crystal & symmetry & system & theory & remark & result \\
\hline
SrMgSe$_{2}$ & R-3m & - & PBEsol+D3 & - & bulk modulus K 56 GPa \\
Fe$_{2}$CoPt & I-4m2 & (100) facet, 5.4 Å film & DFT-HSE06 & - & theoretical bandgap 0.0 eV \\
Ta$_{2}$NbN$_{3}$ & P6$_{3}$/mmc & neutral N vacancy (next to 6 Ta), 48-atom cell & SOGGA & - & DOS near E$_{F}$ (about ±0.4 eV) 0.307 states/eV per atom \\
Pt$_{5}$Zn$_{2}$Al & Pbam & - & DFT-r2SCAN & - & cell volume per atom 15 Å^3/atom \\
Tl$_{2}$Cu$_{2}$ZrS$_{4}$ & C2/m & neutral S vacancy (3-fold site), 27-atom cell & DFT-HSE06 & - & theoretical widest gap in the density of states around E$_{F}$ 0.853 eV; theoretical E$_{LUMO}$ − E$_{HOMO}$ 0.853 eV \\
Zr$_{5}$Ni$_{4}$Al & P4/m & - & DFT-r2SCAN & - & DOS near E$_{F}$ (about ±0.4 eV) 0.713 states/eV per atom \\
ZrSn$_{3}$O$_{8}$ & Immm & - & DFT-HSE06 & - & crystal density 6.491 g/cm³; mean nearest-neighbour distance 2.065 Å; a 6.420 Å; lattice parameter b 6.755 Å; c 6.788 Å; mean bond length at the Sn site for 6-fold coordination 2.068 Å \\
Au$_{5}$Ga$_{2}$SnPb & Cm & - & PET-MAD-S 1.6 (machine-learned potential) & - & shear modulus (VRH average) 16.28 GPa; VRH-averaged elastic modulus E 45.73 GPa; Γ-point frequency of the computational cell's topmost phonon branch 185.5 1/cm; excess enthalpy over a mechanical mixture of P-1 Au$_{5}$Ga$_{2}$Sn$_{2}$ and P-1 Au$_{5}$Ga$_{2}$Pb$_{2}$ 1.063 meV/atom; Voigt-Reuss-Hill Poisson ratio ν$_{VRH}$ 0.404; polycrystalline longitudinal elastic wave velocity v$_{l}$ 2.813 km s⁻¹ \\
Cu4Rh2Al9 & R3 & - & SOGGA11 & - & cell volume per atom 16 Å^3/atom \\
Pd8SbSe2 & C2/m & (100) surface, 7.0 Å film & r²SCAN+SOC & doubtful: it includes the strain energy of another functional's geometry & surface formation energy 0.6 J/m² \\
Sc8BiSb3S4 & Fmm2 & - & r²SCAN+SOC & doubtful: it includes the strain energy of another functional's geometry & ΔE$_{f}$ -1.5 eV/atom \\
SrSbO$_{2}$Cl & P2$_{1}$/m & (010) facet, 8.3 Å film & DFT-HSE06 & - & surface formation energy 0.4 J/m² \\
Na$_{5}$AuBr$_{3}$Cl & Cm & - & DFT-HSE06 & - & ΔE$_{f}$ -1.4 eV/atom \\
BaZn3Ga4 & P4/mmm & - & DFT-PBEsol & doubtful & DOS near E$_{F}$ (about ±0.4 eV) 0.384 states/eV per atom \\
CaIn$_{6}$Sn & P4/mmm & - & r²SCAN+D3(BJ) & doubtful & DOS near E$_{F}$ (about ±0.4 eV) 0.408 states/eV per atom \\
Ta$_{4}$TiC$_{5}$ & R-3m & vanadium-on-Ta substitution (site 2 of 2), 1 in 16 & DFT-PBEsol & - & DOS near E$_{F}$ (about ±0.4 eV) 0.321 states/eV per atom \\
SiC$_{2}$N$_{4}$ & Pn-3m & Cd-on-Si substitution, 1 in 4 & DFT-HSE06 & - & theoretical widest gap in the density of states around E$_{F}$ 4.497 eV; theoretical E$_{LUMO}$ − E$_{HOMO}$ 0.777 eV; total magnetization of the cell 2 μB; largest single-site spin moment (m$_{max}$) 0.252 μB \\
RhZn$_{7}$ & Fm-3m & neutral Zn vacancy (next to 2 Rh and 10 Zn), 32-atom cell, Rh-rich & mBEEF & doubtful: it includes the strain energy of another functional's geometry & E$_{f}$ 0.3 eV \\
Ba2MgBi2 & Cmc21 & (110) surface, 4.8 Å film & DFT-r2SCAN & - & electron affinity (EA) 2.1 eV \\
Ge$_{2}$Bi$_{2}$Se$_{5}$ & - & nanosheet & TASK & - & electron affinity (EA) 4.3 eV \\
PtAg8 & I4/mmm & - & DFT-PBEsol & - & theoretical bandgap 0.0 eV \\
ZrNb$_{3}$C$_{4}$ & R-3m & neutral Zr vacancy, 32-atom cell & DFT-r2SCAN & - & mean radial displacement of the defect's first coordination shell (positive outward) 0.064 Å; maximum change in position of a host atom 0.071 Å \\
Pt$_{2}$Al$_{3}$ & P-3m1 & Ta-on-Al substitution (6-fold site), 1 in 18 & rev-vdW-DF2 & doubtful: it includes the strain energy of another functional's geometry & ΔE$_{sub}$ 2.2 eV \\
Ag$_{2}$NiCr$_{2}$Se$_{6}$ & C2/m & neutral Ni-on-Cr antisite, 33-atom cell, from the pure elements & r²SCAN+rVV10 & doubtful: it includes the strain energy of another functional's geometry & E$_{f}$ 1.4 eV \\